Simulation summary

With DFT-HSE06, we obtain for interstitial O near the interface of amorphous Al2O3 on amorphous In3GaZn2O8 (1.3 Å into the amorphous Al2O3 from interface 1, bonded to 2 O at charge +2, bonded to 3 Al at charge -2) (remark: one site in one model; a metastable level; includes a wider rearrangement of the stack; the defect moves or rebonds away from this site; not converged with the cell's size; its depth differs with its charge; this method missed its lab check; includes rebonding) a mass-weighted displacement ΔQ between charge states 0 and -1 of 21.4 amu^½ Å. Calculations on the band of the antisymmetric N-C stretch of CH3 bonded to N (one mode per cell) at the reacting site after the step N-H* + SiMe3(NMe2) → N-SiMe2(NMe2)* + CH4 on NH₂/NH-terminated β-Si₃N₄(0001) (6.0 NH₂ nm⁻², 6.0 NH nm⁻²) (computational cell 1.5 nm² in area) with rev-vdW-DF2 (remark: not checked against measurements; the product may have lower forms) yield an IR intensity per cell from the dynamic dipole normal to the surface of 3.8 km/mol.